- MgCuSe₂ (space group P6̄m2): PET-MAD-S 1.6 (machine-learned potential) (remark: without LO-TO splitting) highest optical phonon frequency at Γ 307 1/cm
- GaBiSe₂ (space group R3̄m): GAM V/N 30.5 Å^3/atom
- HfSn₂Se₆, two-dimensional structure: PBEsol computed direct gap Eg,dir 0.823 eV
- CsSnSb (space group P63mc): optPBE-vdW direction-averaged hole mass mh (harmonic mean) 0.233 m_e, modulus of rigidity (Hill average) 11.99 GPa, Hill-averaged Young's modulus 30.09 GPa, c11 35.62 GPa, c12 14.37 GPa
- SnZr₃Se₆Te₂ (space group P3m1), at 4.5 GPa: optB88-vdW DOS within ~0.4 eV of EF 0.258 states/eV per atom
- VPtSe₂Te₂ (space group Cm), uud spin arrangement: TM DOS within ~0.4 eV of EF 0.452 states/eV per atom, spin polarization near EF 10.90 %, largest local spin magnetic moment μ_spin 1.081 μB, total energy difference ΔE relative to the FM-initialised state 32.89 meV per V atom
- Li₂YSbS₄ (space group I4̄m2): r2SCAN ρ 3.599 g/cm^3, mean nearest-neighbour distance 2.712 angstrom, cell length a 5.424 angstrom, cell parameter along the c axis 11.07 angstrom, ⟨dNN⟩ (Sb site, 6-fold coordination) 2.715 angstrom
- Cu₂ZnSiSe₄ (space group Pmn2₁), at 2 GPa: MS-PBEl V/N 20.8 Å^3/atom
- Al₂Mo₅ (space group C2/m): r2SCAN V/N 15.4 Å^3/atom
- MgLa₂ (space group I4/mmm): PBEsol V/N 31.3 Å^3/atom
- Kr (space group P6₃/mmc), [11̄00] axis strained uniaxially by +1%: LDA V/N 37.9 Å^3/atom
- URuB₄ (space group Cmmm): HSEsol computed bandgap energy 0.00 eV